At the DFT-r2SCAN level, a neutral V_Ir center in Mg2Ir2Al [Immm] (supercell size: 30 atoms) shows a density of states N(E) averaged over approximately EF ± 0.4 eV of 0.365 states/eV per atom.
At the DFT-HSE06 level, a neutral V_Se center in Pd3Se2 [R32] (supercell size: 45 atoms) shows a density of states N(E) averaged over approximately EF ± 0.4 eV of 0.353 states/eV per atom.
According to TM, a neutral Al-on-Ti antisite in TiCo4Al3 [I4/mmm] (32-atom cell) has a density of states N(E) averaged over approximately EF ± 0.4 eV of 0.454 states/eV per atom, a spin polarization ratio near the Fermi energy of 51.04 %, a total magnetization of the cell of 4.456 μB and a largest single-site spin moment (m_max) of 0.401 μB.
According to DFT-PBEsol, a neutral Ca-on-Ag antisite in Ca2Ag [Pnma] (24-atom cell) has a density of states N(E) averaged over approximately EF ± 0.4 eV of 0.892 states/eV per atom.
According to TM, WTi2VC4 [R-3m] has a density of states N(E) averaged over approximately EF ± 0.4 eV of 0.367 states/eV per atom.
At the DFT-r2SCAN level, Ga substituting for In in Y6FeIn2 [P-62m] (1 in 6) shows a density of states N(E) averaged over approximately EF ± 0.4 eV of 0.813 states/eV per atom, a spin polarization ratio near the Fermi energy of 26.83 %, a total magnetization of the cell of 3.812 μB and a largest single-site spin moment (m_max) of 2.677 μB.
According to DFT-PBEsol, a neutral V_Ga center (5-fold site) in BaIrPtGa2 [P4/nmm] (supercell size: 30 atoms) has a density of states N(E) averaged over approximately EF ± 0.4 eV of 0.538 states/eV per atom.
At the DFT-HSE06 level, a neutral V_Ca center in Ca2Ni4InSi3 [P-4m2] (supercell size: 30 atoms) shows a density of states N(E) averaged over approximately EF ± 0.4 eV of 0.416 states/eV per atom.
At the DFT-PBEsol level, a neutral V_S center (4-fold site) in In3S4 [P-1] (supercell size: 35 atoms) shows a density of states N(E) averaged over approximately EF ± 0.4 eV of 0.194 states/eV per atom.
According to r2SCAN+SOC, an As_Bi center in Sc4BiS2 [P21/m] (1 of 4 replaced) has a density of states N(E) averaged over approximately EF ± 0.4 eV of 0.548 states/eV per atom.
At the DFT-PBEsol level, an Al_Ge center in A15 Cr3Ge (1 of 8 replaced) shows a density of states N(E) averaged over approximately EF ± 0.4 eV of 0.730 states/eV per atom.
According to r2SCAN+SOC, a Hg_Ga center in B2 CoGa (1 of 16 replaced) has a density of states N(E) averaged over approximately EF ± 0.4 eV of 0.556 states/eV per atom.
According to DFT-r2SCAN, an Ag_Ru center (13-fold site) in Ti2Ta2NbRu5 [P4/mmm] (1 of 20 replaced) has a density of states N(E) averaged over approximately EF ± 0.4 eV of 0.517 states/eV per atom.
At the DFT-PBEsol level, a neutral Ge_Sn center (next to 4 C) in Sn3Si3C4Ge2 [Cm] (supercell size: 36 atoms) shows a density of states N(E) averaged over approximately EF ± 0.4 eV of 0.192 states/eV per atom.
According to HISS, Fe substituting for Co (site 2 of 2) in Ti2IrCo2PtAl2 [P-4m2] (25% Fe) has a density of states N(E) averaged over approximately EF ± 0.4 eV of 0.217 states/eV per atom, a spin polarization ratio near the Fermi energy of 99.78 %, a total magnetization of the cell of 5 μB and a largest single-site spin moment (m_max) of 1.767 μB.
At the HISS level, a N_C center in ScZrSnC [P-6m2] (1 of 8 replaced) shows a density of states N(E) averaged over approximately EF ± 0.4 eV of 0.274 states/eV per atom.
According to DFT-HSE06, a Zr_Ti center (14-fold site) in Ti4GeN2 [Cmcm] (1 of 24 replaced) has a density of states N(E) averaged over approximately EF ± 0.4 eV of 0.354 states/eV per atom.
At the DFT-PBEsol level, a neutral B_i center in Y8GeAs4S3 [R-3m] (supercell size: 32 atoms) shows a density of states N(E) averaged over approximately EF ± 0.4 eV of 0.258 states/eV per atom.
According to DFT (LDA), a Mg_Zn center in tetragonal spinel ZnV2O4 (1 of 4 replaced) (remark: not the ground state) has a density of states N(E) averaged over approximately EF ± 0.4 eV of 0.703 states/eV per atom, a spin polarization ratio near the Fermi energy of 68.19 %, a total magnetization of the cell of 14.97 μB and a largest single-site spin moment (m_max) of 1.705 μB.
At the mBEEF level, a Bi_Zr center in ZrWMo2S8 [P3m1] (1 of 4 replaced) shows a density of states N(E) averaged over approximately EF ± 0.4 eV of 0.120 states/eV per atom.
According to DFT-r2SCAN, a Re_Nb center (12-fold site) in Nb5Te4 [I4/m] (1 of 25 replaced) has a density of states N(E) averaged over approximately EF ± 0.4 eV of 0.481 states/eV per atom.
According to DFT-PBEsol, a Bi_Sn center in BeAg2SnSe4 [I-42m] (1 of 4 replaced) has a density of states N(E) averaged over approximately EF ± 0.4 eV of 0.269 states/eV per atom.
At the SOGGA level, a neutral W-on-Mo antisite (6-fold site) in W5Mo5Ge6 [P1] (32-atom cell) shows a density of states N(E) averaged over approximately EF ± 0.4 eV of 0.649 states/eV per atom.
At the DFT-PBEsol level, TaVMn [Imma] (remark: doubtful: the cells may be in different spin or electronic states, so their differences needn't come from the stated change) shows a density of states N(E) averaged over approximately EF ± 0.4 eV of 1.077 states/eV per atom.
At the DFT-r2SCAN level, a neutral Pd_Co center in CoPdNi5 [I4mm] (supercell size: 35 atoms) shows a density of states N(E) averaged over approximately EF ± 0.4 eV of 1.098 states/eV per atom, a spin polarization ratio near the Fermi energy of -72.23 %, a total magnetization of the cell of 27.99 μB and a largest single-site spin moment (m_max) of 2.008 μB.
At the optB86b-vdW level, CrIr8 [I4/mmm] shows a density of states N(E) averaged over approximately EF ± 0.4 eV of 0.873 states/eV per atom.
According to r2SCAN+SOC, a Si_Bi center in LaYBi2 [R-3m] (1 of 14 replaced) has a density of states N(E) averaged over approximately EF ± 0.4 eV of 0.208 states/eV per atom.
At the DFT (LDA) level, an In_Pd center (12-fold site) in PdNi2Ge2 [P1] (1 of 6 replaced) shows a density of states N(E) averaged over approximately EF ± 0.4 eV of 0.449 states/eV per atom.
At the WC level, Mg substituting for Ti in TiAu2 [I4/mmm] (20% Mg) shows a density of states N(E) averaged over approximately EF ± 0.4 eV of 0.530 states/eV per atom, a total magnetization of the cell of 0.000 μB and a largest single-site spin moment (m_max) of 0.000 μB.
At the DFT (LDA) level, MgY2Al [P4/mmm] shows a density of states N(E) averaged over approximately EF ± 0.4 eV of 0.738 states/eV per atom.
At the DFT-r2SCAN level, a Fe_Ru center in Ru2GeSi [Fm-3m] (1 of 16 replaced) shows a density of states N(E) averaged over approximately EF ± 0.4 eV of 0.184 states/eV per atom.
At the r2SCAN+D3(BJ) level, a neutral V_O center in Zr4C2NO [R-3m] (supercell size: 32 atoms) shows a density of states N(E) averaged over approximately EF ± 0.4 eV of 0.291 states/eV per atom.